Simulation summary

trigonal Mg3CdZn2Te6 (P3m1) | PBEsol | mean atomic volume: 31.7 A^3/atom